compound	space group	system	functional	calculated band gap [eV]
MnFeP$_2$Te$_6$	R3	2D form, 1-layer	HSEsol	0.0
cadmium magnesium zinc oxide (CdMg$_3$Zn$_2$O$_6$)	P1	-	DFT-PBE	1.7